Simulation summary

DFT-r2SCAN predicts that wurtzite-kesterite copper zinc silicon sulfide (biaxially strained by +1.5% in the (001) plane) has a static permittivity of 8.9.

DFT-r2SCAN predicts that CsRbLi2Mg2O4 [Cm] has a static permittivity of 10.1.

DFT-PBEsol predicts that Ba2LaTaO6 [R-3] has a static permittivity of 51.3. Measurements on Ba(La0.5Ta0.5)O3 (alloy) find a static permittivity of 37 (ceramic, microwave frequency).

DFT-r2SCAN predicts that LaLu3N2Se2F2 [Cm] (-1% biaxial strain in the (010) plane) has a static permittivity of 14.5.

DFT-PBEsol predicts that Ba3AlO4F [I4/mcm] has a static permittivity of 23.8.

DFT-PBEsol gives BiZrLaO₆ [P312] a static permittivity of 21.3.

DFT-PBEsol predicts that ZrPtGe [F$\bar{4}$3m] has a static permittivity of 20.8.

DFT-r2SCAN gives barium hexafluorotitanate [R$\bar{3}$m] (uniaxial strain ∥ [11$\bar{2}$0]: +2.4%) a static permittivity of 11.0.